{"formula": "K2Mn3(SO4)3(OH)2·2H2O", "sg": "Cmc2_1, No. 36", "xc": "r2SCAN+U and HSE06", "frequency of the strongest IR mode [cm-1]": 3293, "band strength A of the most intense IR absorption [km/mol]": 3090, "sum of IR intensities [km/mol]": 19126, "frequency of the highest polar LO mode [cm-1]": 3761}
{"formula": "InBr3 (indium bromide)", "sg": "C2/m, No. 12", "case": "mobile electrons", "xc": "HSE06 with spin–orbit coupling", "absolute Seebeck coefficient S(T = 300 K) at doping level N = 1e+18 cm⁻³ [uV/K]": -372, "absolute Seebeck coefficient S(T = 300 K) at doping level N = 1e+19 cm⁻³ [uV/K]": -189, "absolute Seebeck coefficient S(T = 300 K) at doping level N = 1e+20 cm⁻³ [uV/K]": -100, "absolute Seebeck coefficient S(T = 300 K) at doping level N = 1e+21 cm⁻³ [uV/K]": -49}
{"formula": "NaO6Si2V pyroxene", "case": "at 600 K", "xc": "r2SCAN+U", "size of cubic forces relative to harmonic forces in per cent for classical thermal motion": 19, "% of heat-carrying phonon scattering from 4ph processes": 17, "coherences' conductivity κ_C as a percentage of total lattice thermal conductivity": 20}
{"formula": "Ba3CaGe2", "sg": "Ibam", "xc": "r2SCAN with spin–orbit coupling", "remark": "The undoped crystal's own electrons and holes change the coefficient by 10 μV/K or more up to 10¹⁸ per cm³ at 300 K, up to 10¹⁹ at 600 K and up to 10²⁰ at 900 K, and the second set's often at heavier doping and lower temperature too. Those values, of which some even have their sign reversed, hang on the gap, and on giving electrons and holes the same relaxation time. r2SCAN usually makes a gap too narrow. HSE06 gives these bands a gap of 0.33 eV", "undoped conductivity σ along lattice vector c divided by scattering time τ at 300 K [×10¹⁸ per Ω m s]": 0.065, "undoped conductivity σ along lattice vector c divided by scattering time τ at 600 K [×10¹⁸ per Ω m s]": 0.75, "undoped conductivity σ along lattice vector c divided by scattering time τ at 900 K [×10¹⁸ per Ω m s]": 2.2}
{"formula": "BiCuMo2O8", "sg": "P1", "xc": "HSE06", "high-frequency relative permittivity": 6.10, "refractive index": 2.47, "birefringence Δn": 0.382, "normal-incidence reflectivity from ε_∞": 0.179, "electronic polarisability [Å³ per formula unit]": 23.7}
{"formula": "MgTiNi2Sb2 (magnesium titanium nickel antimonide)", "sg": "I-42d, No. 122", "case": "at 600 K", "xc": "r²SCAN", "frequency ω at which the normalized cumulative κ_L of 100 nm grains reaches 50% [cm-1]": 82, "frequency ω at which the normalized cumulative κ_L of 100 nm grains reaches 90% [cm-1]": 126}
{"formula": "LiSrAs (lithium strontium arsenide)", "sg": "Pnma, No. 62", "case": "valence-band holes", "xc": "HSE06 with spin–orbit coupling", "absolute Seebeck coefficient S(T = 300 K) at doping level N = 1e+18 cm⁻³ [uV/K]": 394, "absolute Seebeck coefficient S(T = 300 K) at doping level N = 1e+19 cm⁻³ [uV/K]": 213, "absolute Seebeck coefficient S(T = 300 K) at doping level N = 1e+20 cm⁻³ [uV/K]": 91, "absolute Seebeck coefficient S(T = 300 K) at doping level N = 1e+21 cm⁻³ [uV/K]": 34}
{"formula": "Nd3MnAlS7 (neodymium manganese aluminum sulfide)", "sg": "P6_3, No. 173", "xc": "r²SCAN", "remark": "without LO-TO splitting", "ω_max(Γ) [cm-1]": 479}
{"formula": "ordered In0.5Ga0.5N", "sg": "Pmc2_1, No. 26", "case": "valence-band holes", "xc": "PBEsol on HSE06 bands with spin–orbit coupling", "conductivity effective mass along a at 300 K [m0]": 0.49, "b-axis conductivity mass at 300 K [m0]": 2.0, "conductivity effective mass along the c axis at 300 K [m0]": 2.1}
{"formula": "AlVO4 (aluminum vanadium oxide)", "sg": "C2/m, No. 12", "case": "at 600 K", "xc": "r²SCAN", "size of cubic forces relative to harmonic forces in per cent for classical thermal motion": 18, "% of heat-carrying phonon scattering from 4ph processes": 11, "coherences' conductivity κ_C as a percentage of total lattice thermal conductivity": 14}
{"formula": "AgIn4GaSe8 (silver indium gallium selenide)", "sg": "P-42m, No. 111", "xc": "r2SCAN and r2SCAN+rVV10", "remark": "signs depend on the cell's orientation", "linear electrooptic coefficient r41 (ionic term) [pm/V]": 1.63, "linear electrooptic coefficient r63 (ionic term) [pm/V]": 0.80}
{"formula": "Mg3CdTe4 (magnesium cadmium telluride)", "sg": "P-4m2, No. 115", "xc": "HSE06", "high-frequency relative permittivity": 5.42, "refractive index": 2.33, "birefringence Δn": 0.010, "normal-incidence reflectivity from ε_∞": 0.159, "electronic polarisability [Å³ per formula unit]": 38.3}